First-principles data

Formula, Symmetry, System, Theory, Remark, Result, measured
cubic SnK2Br6, -, with the lattice vectors of K2SeBr6, HSE06@PBE, -, calculated E_g 2.11 eV, -
GaPO4, Pnma, -, DFT-r2SCAN, -, density 4.321 g/cm3; mean nearest-neighbour distance 1.587 Å; a-axis length 8.542 Å; lattice parameter b 6.356 Å; lattice parameter c 4.663 Å; average nearest-neighbor distance at the 6-coordinate Ga site 2.005 Å, "GaPO4 (trigonal, P3121): density = 3.567 g/cm³"
Ag2Mg, Immm, -0.75% [001] uniaxial strain, DFT (LDA), without LO-TO splitting, highest-frequency Γ mode without LO–TO splitting 240 cm-1, -
Al5InSb2As4, Pmm2, -, SCAN, doubtful: it includes the strain energy of another functional's geometry, formation energy from the elements -0.40 eV per atom, -
ZrHfO4, P-4m2, "(001)-plane biaxial strain: +2%, cell clamped out of plane", SevenNet-0+D3(BJ) (machine-learned potential), -, energy relative to the unstrained structure 15.55 meV per atom; mean in-plane stress σ_∥ (positive = tensile) 10.79 GPa, -
HfGaN2F, P-6m2, -, GW (G₀W₀@PBE), -, calculated minimum vertical band gap 2.443 eV, -
AsTe, Fm-3m, -1% biaxial strain in the (001) plane, DFT-PBEsol, -, density 6.822 g/cm3; mean nearest-neighbour distance 2.896 Å; distance from tellurium to the closest atom in its first coordination shell 2.896 Å; maximum first-shell Te–neighbour separation r_max 2.939 Å; out-of-plane strain ε_⊥ for the (001) orientation 0.470 %, -
PbSnSi6, R3m, with the lattice vectors of SnGeSi6, DFT-PBEsol, without LO-TO splitting, highest-frequency Γ mode without LO–TO splitting 488 cm-1, -
Cu2HfSrSb4, P4mm, -, PW91, -, formation energy from the elements -0.36 eV per atom, -
In2SeS, P-6m2, "biaxial ε_∥ = +3%, (0001) plane", vdW-DF-cx, -, lowest optical phonon frequency at Γ (imaginary shown as negative) 24.44 cm-1, -
NbP, Fm-3m, -, DFT-r2SCAN, -, DOS near E_F (about ±0.2 eV) 0.701 states/eV per atom, -
AlTi3C2, P6_3/mmc, -, DFT-PBEsol, -, average volume per atom 12.4 A^3/atom, -
TiMnO2Br2, Pmm2, +2% [100] uniaxial strain, rev-vdW-DF2, -, net magnetization 0.83 μB/atom, -
VMnLa2O6, P4/mmm, -, DFT-PBE, -, DOS near E_F (about ±0.2 eV) 0.428 states/eV per atom; spin polarization near E_F 25.20 %; maximum site-projected spin moment 3.125 μ_B, -
Co4Rh, R-3m, -, DFT-PBEsol, -, a-axis length 2.531 Å; lattice parameter c 30.36 Å; density 10.02 g/cm3; mean nearest-neighbour distance 2.447 Å; distance from cobalt to the closest atom in its first coordination shell 2.427 Å; maximum first-shell Co–neighbour separation r_max 2.586 Å, -
ZrCrN2, P-6m2, -, WC, not the ground state, net magnetization 0.73 μB/atom, -
SnTi2Ba3O9, Cmm2, -, rigid-ion Morse (force field), doubtful, average volume per atom 13.2 A^3/atom, -
Co7Ru, Amm2, -, SevenNet-l3i5 (machine-learned potential), -, formation energy from the elements 0.05 eV per atom, -
SnSSe, -, "sheet, +0.8% biaxial strain in its plane", DFT-PBE, -, average electron effective mass 0.35 m_0, -
TlFeCo2, Fm-3m, -, DFT-PBE, -, net magnetization 1.31 μB/atom, -
AlGa3As4, Amm2, under 8 GPa, PET-OMat-S (machine-learned potential), without LO-TO splitting, highest-frequency Γ mode without LO–TO splitting 394 cm-1, -
InGaAlN3, Cm, -, SevenNet-0 (machine-learned potential), -, "Hill-averaged shear modulus G_H 81.56 GPa; Hill-averaged Young's modulus 209.9 GPa; Hill-averaged Poisson ratio 0.287; hardness (Vickers, empirical estimate) 12.31 GPa; polycrystalline longitudinal sound velocity 7.002 km/s; polycrystalline shear wave velocity 3.830 km/s", -
Al2PAs, F-43m, -, PET-OMAD-S (machine-learned potential), -, bulk modulus B 76 GPa, -
InV2C, P6_3/mmc, "biaxial ε_∥ = +1.5%, (0001) plane", DFT-r2SCAN, -, DOS near E_F (about ±0.2 eV) 0.729 states/eV per atom; energy relative to the unstrained structure 5.950 meV per atom; mean in-plane stress σ_∥ (positive = tensile) 3.726 GPa, -